[DFT (PBEsol)] Cs2PbF6 [P-3m1, no. 164] (remark: without LO-TO splitting): highest phonon wavenumber at q = 0 (without LO–TO splitting) = 483 cm-1
[r2SCAN meta-GGA] Mn2Pt3Cu [P4/mmm, no. 123]: polycrystalline longitudinal sound velocity = 4.434 km/s, shear sound speed (polycrystalline) = 2.307 km/s, elastic Debye temperature θD = 316.6 K